Simulation summary

Q: What does r2SCAN shifted to the HSE06 gap give for Na2BiAcF8 in Pmmm?
A: The refractive index at long wavelengths is 1.57, the electronic permittivity is 2.46, the refractive index at 589 nm is 1.58, the birefringence at long wavelengths is 0.021, the birefringence at 589 nm is 0.022 and the Abbe number is 55.

Q: What does r2SCAN shifted to the HSE06 gap give for luzonite-type AlGa3As4?
A: The refractive index at long wavelengths is 3.15, the electronic permittivity is 9.90, the refractive index at 589 nm is 3.60, the onset of direct absorption at 1 per μm is 1.71 eV, the theoretical onset above band gap is 0.05 eV and the onset of direct absorption at 10 per μm is 2.84 eV.